DFT results

Hf2Ta (P3m1)
functional: PBEsol
density ρ: 14.78 g cm⁻³
mean nearest-neighbour (NN) spacing: 2.875 Å
a: 4.822 Å
lattice parameter c: 12.01 Å
mean first-shell distance at the Hf site: 3.145 Å

trigonal ordered In0.5Ga0.5N (#156)
functional: PBEsol
a: 3.354 Å
lattice parameter c: 5.500 Å
density ρ: 6.587 g cm⁻³
mean nearest-neighbour (NN) spacing: 1.993 Å
minimum distance from In to its nearest neighbors: 2.103 Å
maximum first-shell In–neighbour separation r_max: 2.171 Å

hexagonal SnCdSc4C2 (#187)
functional: LDA
E_form: -0.6 eV per atom

HfTi4N5 (R-3m), -0.75% uniaxial strain along [11-20]
functional: SevenNet-l3i5 (machine-learned potential)
strain energy: 0.572 meV atom⁻¹
stress along the uniaxial loading direction (positive for tension): -2.442 GPa

orthorhombic Cs2S3 (dicesium trisulfide) (#36)
functional: PBE+D3(BJ)
hole effective mass mh* harmonically averaged over directions: 3.247 m_0

cubic AlAgCaLi (#216)
functional: PET-OMAD-S (machine-learned potential)
atomic volume: 19 A^3/atom

Ag3Au3GaSb (R3m)
functional: PET-OMat-S (machine-learned potential)
E_form: 0.0 eV per atom

rhombohedral LiKO8I2 (#166), at 7.5 GPa
functional: PBEsol
effective mass of electrons: 0.37 m_0

monoclinic GeSi2 (#12), +3.6% uniaxial strain along [100]
functional: MACE-MPA-0 (machine-learned potential)
strain energy: 11.00 meV atom⁻¹
stress along the uniaxial loading direction (positive for tension): 4.518 GPa

Pb2SSe (Amm2)
functional: rSCAN
remark: doubtful: it includes the strain energy of another functional's geometry
E_form: -0.6 eV per atom

orthorhombic ordered Sn0.75Ge0.25O2 (#65)
functional: HSE06
theoretical lowest direct bandgap: 2.260 eV

trigonal Li2NaH3 (#164), +2% uniaxial strain along [11-20], other dimensions held
functional: GW (G0W0 from PBE)
theoretical band-gap energy: 5.8 eV

monoclinic TaBiSe4 (#15)
functional: PBE
hole effective mass mh* harmonically averaged over directions: 0.381 m_0
relative energy vs. the Cmmm polymorph: -130.1 meV atom⁻¹

trigonal Ti2N (dititanium nitride) (#164)
functional: LDA
average DOS within approximately ±0.2 eV of the Fermi level: 1.070 states/eV per atom
mean Fermi velocity ⟨vF⟩: 2.119 10⁵ m/s

2H-Si0.5Ge0.5, +2.4% biaxial strain in the (0001) plane
functional: LDA
theoretical band-gap energy: 0.2 eV
observed: Si0.5Ge0.5 (alloy, amorphous): optical gap 1.43 eV (film, hydrogenated a-Si,Ge:H, about 50 at.% Ge, magnetron sputtered, Tauc plot)

rhombohedral ordered In0.5Al0.5N (#160)
functional: LDA
a: 3.277 Å
lattice parameter c: 16.28 Å
density ρ: 5.587 g cm⁻³
mean nearest-neighbour (NN) spacing: 1.938 Å

MgZnSiO4 (I212121)
functional: SevenNet-l3i5 (machine-learned potential)
remark: without LO-TO splitting
highest phonon wavenumber at q = 0 (without LO–TO splitting): 902 cm-1

trigonal Ge3Si2C (#156), -1.5% biaxial strain in the (0001) plane, other dimensions held
functional: GFN1-xTB (tight binding)
average DOS within approximately ±0.2 eV of the Fermi level: 0.095 states/eV per atom
strain energy: 5.458 meV atom⁻¹
⟨σ∥⟩ (tension positive): -3.046 GPa

cubic MoNi (#221)
functional: PBE
atomic volume: 13 A^3/atom

cubic CsPbF3 (Pm-3m)
functional: MACE-MPA-0 (machine-learned potential)
frequency of the lowest Γ-point optical mode (negative values denote imaginary frequencies): -28.30 cm-1

RbTe2Se6 (R-3m)
functional: r2SCAN+D3(BJ)
average DOS within approximately ±0.4 eV of the Fermi level: 0.475 states/eV per atom

chalcopyrite silver aluminum selenide, -1.5% biaxial strain in the (110) plane
functional: PET-MAD-S 1.6 (machine-learned potential)
remark: without LO-TO splitting
highest phonon wavenumber at q = 0 (without LO–TO splitting): 364 cm-1

rhombohedral Ga7P6As (#160)
functional: PBEsol
density ρ: 4.343 g cm⁻³
mean nearest-neighbour (NN) spacing: 2.359 Å
a: 3.868 Å
lattice parameter c: 66.31 Å
average distance from the Ga site to its 4 nearest neighbors: 2.369 Å

monoclinic Zn5MgS6 (#8), at 6 GPa
functional: PBE
maximum first-shell Mg–neighbour separation r_max: 2.387 Å
volumetric strain: -7.373 %

monoclinic Ga13Fe (#12)
functional: PBEsol
E_form: 0.0 eV per atom

hcp magnesium (#194), at 6 GPa
functional: LDA (VWN)
mean Fermi velocity ⟨vF⟩: 9.939 10⁵ m/s

monoclinic Ti4CN3 (#12), -2% biaxial strain in the (010) plane
functional: GFN1-xTB (tight binding)
atomic volume: 9 A^3/atom

rhombohedral BiAlO3 (R3c), -1% biaxial strain in the (0001) plane
functional: PBE
atomic volume: 11 A^3/atom

orthorhombic LiBVO4 (#62)
functional: r2SCAN
highest spin moment of any atom: 1.080 μB

tetragonal CoSrPO2 (#123)
functional: LDA
average DOS within approximately ±0.2 eV of the Fermi level: 0.804 states/eV per atom
spin polarization near EF: -42.10 %
highest spin moment of any atom: 0.865 μB

monoclinic Cu2NiRu (#8), -1% biaxial strain in the (100) plane
functional: PBE
a: 9.476 Å
lattice constant b: 2.510 Å
lattice parameter c: 4.537 Å
density ρ: 9.816 g cm⁻³
mean nearest-neighbour (NN) spacing: 2.510 Å
minimum distance from Ni to its nearest neighbors: 2.510 Å

PbAl2HfO6 (Imm2)
functional: PBE
effective mass of electrons: 1.16 m_0